DFT results

single Pd atom on freestanding 1H-phase MoSe2 monolayer with both Se atoms removed from each of two neighbouring columns, where it lands, in a periodic sheet of 77 atoms
functional: HSE06+rVV10 on r²SCAN+rVV10 geometries
highest occupied molecular orbital (HOMO) energy with respect to the vacuum on the atom's side of the sheet: -5.60 eV
lowest unoccupied level relative to vacuum on the atom side: -4.63 eV

Mo(110), with half a layer of O in threefold hollows (2×1), O atom (in C5O5W; bonded to C, and to Mo of the surface) of reacted W(CO)6 (split into C5O5W (on Mo and O) and CO (on Mo)), coverage 0.89 per nm²
functional: RPBE ΔSCF on r²SCAN+rVV10 geometries
remark: its lab check passed, but had no case like this; other products may be lower
O 1s BE (vs. E_F, one-point calibration to experiment): 532.24 eV